formula	system	functional	remark	log10 of the equilibrium fractional coverage of the molecular (non-dissociated) precursor state at 250 °C, ignoring its reactions
amorphous SiO2 with 4.1 OH per nm²	HfCl4 adsorbed on a full inhibitor layer of (dimethylamino)trimethylsilane (bound by SiMe3(NMe2) + H* → SiC3H9* + C2H7N; 2.8 per nm²), 1.45 nm² cell, gas at 10 Pa	transition-state theory on optB88-vdW//r2SCAN+rVV10	not checked against measurements; one patch of a glass that a learned potential made; the slab has a lower form; with estimated vibrations	-7.1
amorphous Si3N4 with surface densities of 4.3 NH2 and 4.3 NH per nm²	dichlorobis(cyclopentadienyl)hafnium adsorbed, 1.16 nm² periodic slab, gas held at 10 Pa	transition-state theory on HSE06-D3(BJ)//r2SCAN+rVV10	not checked against measurements; one patch of a glass that a learned potential made; the reference surface relaxed to a lower form; the slab has a lower form	-4.0